Computed values

We ran MACE-MPA-0 (machine-learned potential) on tetragonal Al3IrFe2 [P4/mmm] and found that its G_Hill is 104.9 GPa, its E_VRH is 259.1 GPa, its single-crystal elastic constant C11 is 254.8 GPa, its single-crystal elastic constant C12 is 103.0 GPa, its single-crystal elastic constant C13 is 118.2 GPa and its single-crystal elastic constant C33 is 283.0 GPa. When arsenic on the silicon site (8-fold site) in hexagonal Rh6LaSi4 [P-6m2] (1 in 12) is calculated with r2SCAN, the lattice parameter along the a axis is 7.024 Å, the unit cell dimension c is 3.822 Å, the mean dopant–neighbour distance over the 8 closest atoms is 2.599 Å and the per-atom volume change ΔV/V0 is 0.610 %. We ran r2SCAN+SOC on Ga substituting for Sn (site 1 of 2) in Ni6AuIn3Sn2 [Pmm2] (1 in 4) and found that its mean density of states in a window of roughly ±0.4 eV centred on EF is 0.616 states/eV per atom. When an atomically thin sheet of monoclinic Bi2Sb4S4Te5 [Cm] (1 layer) is calculated with optPBE-vdW, the VBM depth below vacuum is 5.37 eV.